First-principles data

Task: estimate the TM result for FeBi2HfO6 (P21/c).
Answer: magnetic moment per atom 0.40 μB/atom

Q: What does r2SCAN+rVV10 give for a free-standing 2D crystal of Ca2FeO3Br (No. 129) (1 layer) (remark: not the ground state)?
A: The magnetic moment per atom is 0.67 μB/atom.

Task: estimate the PBEsol result for MnCuGa (11-20) (No. 187) (10.2 Å film).
Answer: magnetic moment per atom 1.05 μB/atom

Q: What does HISS give for Gd3CuO6 (No. 2)?
A: The magnetic moment per atom is 2.10 μB/atom.

Q: What does HSE06 give for Mn4OsGe (No. 65)?
A: The magnetic moment per atom is 2.51 μB/atom.

Task: estimate the r2SCAN result for a (100)-oriented film of Pt2Pd3Zn2 (about 13 Å thick (on the ordered crystal's own axes), with Ni for the outermost Pd).
Answer: magnetic moment per atom 0.12 μB/atom

Task: estimate the PBEsol result for the (11-20) surface of CoPt2Ni4 (R3m) (5.2 Å film).
Answer: magnetic moment per atom 0.77 μB/atom

Task: estimate the optB88-vdW result for the (0001) surface of MnIr2Al4 (R-3m) (13.4 Å film).
Answer: magnetic moment per atom 0.45 μB/atom

Q: What does rVV10 give for a free-standing 2D crystal of Nb3VTe8 (No. 166) (2 layers) (remark: not the ground state)?
A: The magnetic moment per atom is 0.21 μB/atom.

Task: estimate the PBEsol result for a (010)-oriented film of Ba3IrO6 (about 12 Å thick (on the ordered crystal's own axes)) (remark: not the ground state).
Answer: magnetic moment per atom 0.28 μB/atom

Task: estimate the r2SCAN+D3(BJ) result for ordered Hf0.5Ti0.5Br2.5I0.5 (No. 8).
Answer: magnetic moment per atom 0.25 μB/atom

Task: estimate the LDA result for the (110) surface of MnPdGa2 (P4/mmm) (3.9 Å film).
Answer: magnetic moment per atom 0.79 μB/atom

Task: estimate the r2SCAN result for RuCo4Si5 (No. 65).
Answer: magnetic moment per atom 0.35 μB/atom

Q: What does r2SCAN+D3(BJ)-ATM give for CaIr2O6 (10-11) (No. 162) (13.2 Å film) (remark: doubtful)?
A: The magnetic moment per atom is 0.22 μB/atom.

Task: estimate the LDA+U result for FeCuO3 (0001) (No. 148) (13.6 Å film) (remark: not the ground state).
Answer: magnetic moment per atom 0.60 μB/atom

Task: estimate the PBEsol result for SrMoF6 (No. 225).
Answer: magnetic moment per atom 0.25 μB/atom

Q: What does r2SCAN give for orthorhombic BaVS3 (remark: doubtful: this method may have relaxed the cell to another structure than the given one)?
A: The magnetic moment per atom is 0.20 μB/atom.

Q: What does PBEsol give for AgNiO2 (001) (No. 15) (9.9 Å film)?
A: The magnetic moment per atom is 0.23 μB/atom.

Q: What does r2SCAN give for GdCrO4 zircon (110) (10.1 Å film)?
A: The magnetic moment per atom is 1.33 μB/atom.

Task: estimate the PBEsol result for a (010)-oriented film of Ni5Si (about 11 Å thick).
Answer: magnetic moment per atom 0.18 μB/atom

Task: estimate the PBEsol result for EuIn2Ir4Ge4 (100) (No. 121) (10.4 Å film).
Answer: magnetic moment per atom 0.64 μB/atom

Task: estimate the r2SCAN result for Sr2FeNbO6 (010) (No. 14) (11.1 Å film) (remark: not the ground state).
Answer: magnetic moment per atom 0.50 μB/atom

Task: estimate the MVS result for HfNbMn2 (110) (No. 123) (8.7 Å film).
Answer: magnetic moment per atom 0.77 μB/atom

Q: What does PBEsol+SOC give for NaTbS2 (11-20) (No. 166) (4.0 Å film)?
A: The magnetic moment per atom is 1.48 μB/atom.

Q: What does PBEsol give for the (001) surface of HfFeGe (I4/mmm) (6.6 Å film)?
A: The magnetic moment per atom is 0.00 μB/atom.

Q: What does r2SCAN give for Cs2CuMnI6 (No. 139)?
A: The magnetic moment per atom is 0.40 μB/atom.

Task: estimate the rev-vdW-DF2 result for FeSeF (P3m1).
Answer: magnetic moment per atom 0.94 μB/atom

Q: What does WC give for a (010)-oriented film of IrCo (about 8 Å thick ({0001} on the underlying hexagonal axes), with Pt for the outermost Co)?
A: The magnetic moment per atom is 0.37 μB/atom.

Q: What does PBEsol give for Mn5Fe2Ni3 (110) (No. 123) (6.0 Å film) (remark: doubtful)?
A: The magnetic moment per atom is 1.57 μB/atom.

Task: estimate the r2SCAN result for TmPd2Sn (Fm-3m).
Answer: magnetic moment per atom 0.42 μB/atom

Q: What does TASK give for Co (0001) (No. 191) (10.4 Å film)?
A: The magnetic moment per atom is 1.84 μB/atom.

Q: What does LDA give for a free-standing 2D crystal of VSb3Se8 (No. 166) (1 layer)?
A: The magnetic moment per atom is 0.08 μB/atom.